Simulation summary

We ran PBEsol ΔSCF on r²SCAN+rVV10 geometries on a C atom (in C2F3O2; bonded to 3 F and C) of reacted CF3COOH (split into C2F3O2 (on Al) and H (on O)) on pristine α-Al$_2$O$_3$(0001) (θ = 0.73 nm⁻²) (remark: not checked against measurements; other products may be lower; less sure, as electrons probably drifted into a level that the hole pulls down) and found that its C 1s binding energy shift relative to C bonded to 3 F and C in gas-phase CF$_3$COOH is -1.16 eV.
When CHCCHCC on the Al/Ni-terminated (110) surface of NiAl is calculated with rev-vdW-DF2 (remark: this method missed its lab check), the formation energy w.r.t. CH$_4$(g) + H$_2$(g) is 7.87 eV.
We ran rev-vdW-DF2//r²SCAN+rVV10 on the reaction O-H* + Mo(cht)(CO)3 → O-Mo(CO)3(cht·H)* (Mo(cht)(CO)3 = tricarbonyl(cycloheptatriene)molybdenum) at a full inhibitor layer of trimethoxy(propyl)silane (bound by Si(nPr)(OMe)3 + H* → SiC5H13O2* + CH4O; 2.8 per nm²) on amorphous SiO2 with 4.1 OH per nm² (1.45 nm² cell) (remark: not checked against measurements; from a constrained structure, not a true saddle; one patch of a glass that a learned potential made; the slab has a lower form) and found that its E$_{TS}$ relative to the separated reactants is 2.41 eV, its activation barrier from the adsorbed state is 2.96 eV and its change in transition-state energy due to the inhibitor (inhibited − uninhibited, most favorable site on each) is 2.36 eV.
We ran harmonic transition-state theory on optB88-vdW//rev-vdW-DF2 on the reaction MoO2(acac)2* → MoO2(acac)* + acac* on Mo(110) precovered with 9.1 H per nm² (1.75 nm² cell, acac: acetylacetonate) (remark: the same calculation in rev-vdW-DF2 missed its lab check on clean surfaces' barriers; the barrier may be too high, as the path starts above the reactants' lowest state; the path may rise further; only an estimate, as no saddle converged; may be too fast, as any rise to the separated fragments isn't counted) and found that its log10 of the forward rate constant in s⁻¹ at 200 °C is -1.0, its log10 of the forward rate constant in s⁻¹ at 300 °C is 1.5, its log10 of the forward rate constant in s⁻¹ at 400 °C is 3.2 and its log10 of the reactive sticking probability at 300 °C, assuming no blocking by the layer is 0.0.
We ran rev-vdW-DF2 on *Ir(CH$_2$CHCH$_2$)$_3$ → *Ir(CH$_2$CHCH$_2$)$_2$(CH$_2$CCH$_2$) + *H over Ir(111) (remark: this method puts whole depositions too far uphill) and found that its reaction energy at infinite separation of the adsorbed species is -2.92 eV.
When acetylacetone (enol) adsorbed on Si(100)-(2×1), with one F on each dimer atom (molecular adsorbate, areal density 0.85 nm⁻²) is calculated with ωB97M-V//r²SCAN+rVV10 (remark: not checked against measurements), the electronic adsorption energy ΔE$_{ads}$, exothermic negative is -0.88 eV.
We ran r²SCAN + Boltzmann transport with a constant mean free path on Hg$_3$NbF$_6$ (space group P$\bar{3}$1m) (r²SCAN geometry) (remark: this method missed its lab check; without dispersion, so weakly bound layers or chains may lie too far apart; the mean Hall coefficient's sign depends on the scattering that is assumed; may not be converged; so anisotropic that a polycrystal's value can lie far from the mean; numerically unsure, as it hardly conducts in one direction) and found that its 295 K ordinary Hall coeff. (low field, B along a, − for electrons, + for holes) is -2.49 ×10⁻¹⁰ m³/C, its 295 K low-field ordinary Hall coefficient (B along c, electrons negative, holes positive) is -2.15 ×10⁻¹⁰ m³/C and its directionally averaged low-field Hall coefficient R$_0$ at T = 295 K is -2.37 ×10⁻¹⁰ m³/C.
When the gas-phase reaction BiH2(NiPr2) → BiH + HNiPr2 is calculated with transition-state theory on ωB97M(2)//PBE0-D3(BJ) (remark: not checked against measurements; the products need a change of spin), the log10 of the high-pressure-limit unimolecular rate constant k∞ in s⁻¹ at 200 °C is -1.3, the log10 of the high-pressure-limit unimolecular rate constant k∞ in s⁻¹ at 300 °C is 1.2 and the log10 of the high-pressure-limit unimolecular rate constant k∞ in s⁻¹ at 400 °C is 3.0.
When the reaction 1/2 H2(g) → H(surface) on (010) surface of NiSi (indexed in Pnma with b as the shortest axis), initially clean, following adsorption of 14.2 hydrogen atoms per nm² (periodic surface cell, 1.13 nm² in area) is calculated with r²SCAN+rVV10 (remark: not checked against measurements; a rebuilt layer, which a real surface needn't reach; the starting surface has a lower form), the coverage-averaged reaction energy, 0 → this coverage is -0.37 eV and the mean energy change of the reaction on going from 10.6 nm⁻² to this coverage is -0.11 eV.
When HfCo6Ge6 (space group P6/mmm) (r2SCAN structure) is calculated with LAK, the ⟨v$_F$⟩ is 3.81 ×10⁵ m/s.
We ran r²SCAN-D4//ωB97X-D3(BJ) on the gas-phase dissociative electron attachment e⁻ + Si(NMe2)3(OEt) → Si(NMe2)2(OEt) + NMe2⁻ (remark: not checked against measurements) and found that its thermochemical onset at 0 K is 3.48 eV.
We ran RPBE//rev-vdW-DF2 on the elementary step AlClI$_3$* → AlI$_3$* + Cl* at the Al/Ir-terminated (110) surface of IrAl (remark: this method puts whole depositions too far uphill; a bond is so stretched that an adsorbate may be little more than its pieces) and found that its reaction energy at infinite separation of the adsorbed species is 0.14 eV.
When the etch reaction InF3(s) + PMe3(g) → InF3(PMe3)(g) of InF$_3$ in its bulk form (space group R-3c) is calculated with ωB97M-V//r²SCAN+rVV10 (remark: only r2SCAN+rVV10 has a lab check's verdict), the overall reaction energy per atom removed is 1.87 eV.
We ran DFT (r2SCAN) on an O atom (bonded to 1 In, 1 Ga and 2 Zn; 2.93 Å from the defect) at interstitial H (charge +1; as a hydroxyl; nearest metals Zn at 2.4 Å, Zn at 2.5 Å, In at 2.6 Å, In at 2.8 Å and Ga at 3.3 Å) in amorphous InGaZnO$_4$ quenched at 3 K/ps (remark: not checked against measurements; a learned potential made the glass; without the cell's charged background, about 0.2 eV higher per unit of positive charge; with the core hole its sign may differ) and found that its initial-state O 1s binding energy relative to the average for oxygen in the defect-free film is 0.24 eV and its initial-state contribution to the O 1s binding energy shift, referenced to the same atom with no defect present is -0.11 eV.
We ran PBE0-D3(BJ)//ωB97X-D3(BJ) on the dipolar dissociation (DD) channel e + TiH$_4$ → H⁻ + [TiH$_3$]⁺ + e (gas phase, rearranged cation) (remark: not checked against measurements) and found that its thermochemical onset at 0 K is 8.65 eV.
When Hf$_{0.5}$Zr$_{0.5}$O$_2$ (T phase, P42/nmc symmetry) (in-plane lattice fixed to the polar phase's (111) plane at +1% biaxial strain, most stable orientation of this phase, one Hf$_{16}$Zr$_{16}$O$_{64}$ special quasirandom structure) is calculated with DFT (LDA) (remark: the same calculation in r2SCAN+rVV10 missed its lab check; functionals disagree widely), the mean static dielectric constant at fixed strain is 51.6, the static permittivity normal to the film at fixed strain, with its fourfold axis at about 55° to the film's normal is 39.2, the lowest principal static κ at fixed strain is 18.7, the second-largest principal static permittivity at constant strain is 54.3 and the largest principal static dielectric constant at fixed strain is 81.8.